RbVBr3 (P63/mmc), (10-10) surface, 6.3 Å film by DFT (r2SCAN) → E_surf 0.10 J/m^2
MgCd3Se4 (P-43m), P substituting for Se, 1 in 16 by r2SCAN+D4 → substitution energy 2.63 eV
Na2Nb2Se3S (P3m1) by DFT-PBEsol → E_f -1.12 eV atom⁻¹
BaZnGa (P-6m2) by DFT-PBEsol → D(E) averaged from about 0.4 eV below to about 0.4 eV above E_F 0.851 states/eV per atom
chromium selenide bromide (CrSeBr) (Pmmn, #59), 2D form, 1L nanosheet by r2SCAN+rVV10 → VBM depth below vacuum 6.33 eV
AsMn2Sb (P-6m2, #187), (11-20) facet, 3.7 Å thick film by PBEsol+SOC (remark: doubtful: it includes the strain energy of another functional's geometry) → E_surf 0.75 J/m^2
NiCu3 (R-3m) by WC → volume per atom 11.0 Å³/atom
Cd3S2Te2Zn (Pmm2, #25), I-for-Te substitution (I_Te) (next to 2 Cd and 2 Zn), 1 out of 8 by DFT (r2SCAN) → substitution energy 0.97 eV
titanium tantalum germanide TiTaGe (I4/mmm, #139), neutral Ta-site vacancy (V_Ta), supercell size: 30 atoms by DFT (r2SCAN) → D(E) averaged from about 0.4 eV below to about 0.4 eV above E_F 0.644 states/eV per atom
intermetallic Hf6Zn4InPb (I4/mmm, #139) by HSE12s → D(E) averaged from about 0.4 eV below to about 0.4 eV above E_F 0.609 states/eV per atom, E_mix (ref. Hf3Zn2In and Hf3Zn2Pb, both P4/mmm) -2.196 meV atom⁻¹
hafnium vanadium oxide HfVO4 (P2_1/c, #14), (001) facet, 14.6 Å thick film by HISS → VBM depth below vacuum 6.02 eV
Nb2S7TeW2 (P1, #1) by r2SCAN+D3(BJ) → D(E) averaged from about 0.4 eV below to about 0.4 eV above E_F 0.457 states/eV per atom
In2Ga2S5Se (C2), (100) surface, 4.6 Å film by DFT (LDA) → EA 5.48 eV
magnesium zinc nitride Mg2ZnN2 (I4/mmm, #139), (110) facet, 11.1 Å thick film by DFT-PBEsol → EA 3.51 eV
AsCdPSr2 (Cmc2_1, #36) by hybrid DFT (HSE06) (remark: doubtful: it includes the strain energy of another functional's geometry) → E_f -1.05 eV atom⁻¹
intermetallic PtAg3, (010) surface slab, ~8 Å slab cut parallel to {110} of the cubic parent structure, with Cd occupying the outermost Ag sites by DFT (LDA) → work function Φ 4.10 eV
Mg2CdZn2Se5 (R3m) by HLE16 → direction-averaged hole mass m_h (harmonic mean) 0.708 m0
Nb5Cu (P4/mmm), (110) surface, 4.7 Å film by GAM → calculated bandgap 0.00 eV
intermetallic YAu (Cmcm, #63), (100) facet, 7.4 Å thick film by hybrid DFT (HSE06) (remark: doubtful: it includes the strain energy of another functional's geometry) → E_surf 1.15 J/m^2
intermetallic Ca3In3Sn2 (Cmcm, #63), (110) facet, 8.7 Å thick film by DFT (r2SCAN) → D(E) averaged from about 0.2 eV below to about 0.2 eV above E_F 0.614 states/eV per atom
B2Cu2SSe3 (C2, #5), P-for-S substitution (P_S), 1 out of 4 by DFT-PBEsol (remark: doubtful) → substitution energy 0.87 eV
intermetallic FePd3Cu (C2/m, #12) by PET-OMat-S (machine-learned potential) → bulk modulus B_0 177 GPa
Co2Ni (I41/amd), (101) surface, 10.3 Å film by DFT (r2SCAN) → D(E) averaged from about 0.2 eV below to about 0.2 eV above E_F 0.914 states/eV per atom, spin polarization near E_F -62.92 %, largest local magnetic moment (spin contribution) 2.087 μB
intermetallic Ba2Mg4In3Ga (C222, #21), Ag-for-In substitution (Ag_In) (5-fold site), 1 out of 9 by hybrid DFT (HSE06) → substitution energy 0.35 eV
calcium aluminum selenide Ca2Al2Se5 (P-3m1, #164), neutral interstitial Se (Se_i), 36 atoms per supercell, pure elements as reference by HSE06+D3(BJ) (remark: doubtful: it includes the strain energy of another functional's geometry) → defect formation energy 1.14 eV
intermetallic AuCu5 (P-62m, #189), (10-10) facet, 15.6 Å thick film by PET-MAD-S 1.6 (machine-learned potential) → E_surf 1.65 J/m^2
La2NiPtO6 (P21/c) by r2SCAN+rVV10 (remark: doubtful: it includes the strain energy of another functional's geometry) → E_f -2.44 eV atom⁻¹
MoSeTe3W (Pmn2_1, #31), 2D form, 2-layer by MVS (remark: doubtful) → EA 4.43 eV
BrHIY (P-6m2, #187) by HSE06+D3(BJ) → calculated widest gap in the density of states around E_F 3.915 eV, calculated electronic gap between occupied and empty levels 3.915 eV
potassium cuprate(III) (KCuO2) (Cmcm, #63) by DFT (r2SCAN) → calculated minimum direct energy gap 1.675 eV
Zr5Zn2Sn (Fmmm), neutral Sn vacancy, 32-atom cell by hybrid DFT (HSE06) → D(E) averaged from about 0.4 eV below to about 0.4 eV above E_F 1.000 states/eV per atom
barium calcium antimonide BaCaSb (P4/nmm, #129), (101) facet, 12.9 Å thick film by r2SCAN+SOC → D(E) averaged from about 0.2 eV below to about 0.2 eV above E_F 0.877 states/eV per atom